## famatinite-type Cu3SbSe4, point defect In(Sb), 1 in 4
DFT-PBEsol results
density of states within about 0.4 eV of the Fermi energy: 0.427 states/eV per atom

## titanium trialuminide (space group C2/m), point defect Nb(Ti), 1 in 9
DFT-PBEsol results
remark: doubtful: it relaxed to a cell whose proportions differ from the given one's by over 8%
density of states within about 0.4 eV of the Fermi energy: 0.560 states/eV per atom

## PtCo2Y5 (space group Fmmm), point defect Zn(Co), 1 in 8
optB88-vdW results
density of states within about 0.4 eV of the Fermi energy: 1.018 states/eV per atom

## Au3AgTi2 (space group Imma)
DFT-r2SCAN results
density of states within about 0.4 eV of the Fermi energy: 0.460 states/eV per atom

## Sc2SbS (space group R3m), point defect Va(Sc)^0 (site 2 of 2), 28-atom cell
LAK results
density of states within about 0.4 eV of the Fermi energy: 0.530 states/eV per atom

## Ag2Te2S (space group P-1), Se substituting for Te (next to 3 Ag and 1 Te), 1 in 12
DFT-HSE06 results
density of states within about 0.4 eV of the Fermi energy: 0.343 states/eV per atom

## Al2Ga2Yb (space group I4/mmm)
DFT-r2SCAN results
remark: doubtful
density of states within about 0.4 eV of the Fermi energy: 1.083 states/eV per atom

## Al2IrLa (space group R3m), point defect Ni(Al) (site 2 of 2), 1 in 16
WC results
density of states within about 0.4 eV of the Fermi energy: 0.663 states/eV per atom

## Sr3ZnN (space group Pm-3m), neutral Zn vacancy, 35-atom cell
DFT-PBEsol results
density of states within about 0.4 eV of the Fermi energy: 0.740 states/eV per atom

## Ca2ZrPt3Ge4 (space group P-4m2), As substituting for Ge (site 2 of 3), 25% As
DFT-r2SCAN results
density of states within about 0.4 eV of the Fermi energy: 0.396 states/eV per atom

## Sn6Cu5Au (space group R-3), point defect As(Sn), 1 in 12
DFT-r2SCAN results
density of states within about 0.4 eV of the Fermi energy: 0.332 states/eV per atom

## RuCo3Ge3Si (space group R3), neutral Ge-on-Ru antisite, 32-atom cell
DFT-PBEsol results
density of states within about 0.4 eV of the Fermi energy: 0.484 states/eV per atom
total spin magnetic moment of the cell: 0.000 μB
maximum local spin moment: 0.000 μB

## AlCo2Mn (space group Fm-3m), point defect Ir(Co), 1 in 16
DFT (LDA) results
density of states within about 0.4 eV of the Fermi energy: 0.724 states/eV per atom
spin polarization near EF: 70.57 %
total spin magnetic moment of the cell: 32.04 μB
maximum local spin moment: 2.561 μB

## Zn2Ca2Sr (space group C2/m), point defect Ba(Sr), 1 in 5
HISS results
density of states within about 0.4 eV of the Fermi energy: 0.669 states/eV per atom

## CoPt3Cu4 (space group P-1)
DFT-PBEsol results
density of states within about 0.4 eV of the Fermi energy: 0.723 states/eV per atom
spin polarization near EF: -41.51 %
maximum local spin moment: 1.715 μB

## Bi2CuPd9 (space group P4/mmm), point defect Sb(Bi), 1 in 4
DFT-PBEsol results
density of states within about 0.4 eV of the Fermi energy: 0.677 states/eV per atom